NaGe2N3 in Cmc21, No. 36 by r2SCAN => Fröhlich polaron coupling constant α_e of conduction-band electrons 0.73, large electron polaron binding energy 60.3 meV, large-polaron mass m_pol (electrons) 0.321 m_e, hole Fröhlich coupling constant α 2.26, large hole polaron binding energy 190.8 meV, electronic dielectric constant used for the polaron calculation 4.67
BaZnO2 in P3121 by r2SCAN => Fröhlich polaron coupling constant α_e of conduction-band electrons 1.93, large electron polaron binding energy 100.5 meV, large-polaron mass m_pol (electrons) 0.569 m_e, hole Fröhlich coupling constant α 5.43, large hole polaron binding energy 299.4 meV, large-polaron mass m_pol (holes) 15.734 m_e
wurtz-stannite copper zinc silicon sulfide by r2SCAN => Fröhlich polaron coupling constant α_e of conduction-band electrons 0.35, large electron polaron binding energy 13.9 meV, large-polaron mass m_pol (electrons) 0.277 m_e, hole Fröhlich coupling constant α 0.70, large hole polaron binding energy 28.6 meV, large-polaron mass m_pol (holes) 1.127 m_e
beta-cadmium diphosphide by r2SCAN => Fröhlich polaron coupling constant α_e of conduction-band electrons 0.33, large electron polaron binding energy 8.1 meV, large-polaron mass m_pol (electrons) 0.534 m_e, hole Fröhlich coupling constant α 0.43, large hole polaron binding energy 10.7 meV, large-polaron mass m_pol (holes) 0.932 m_e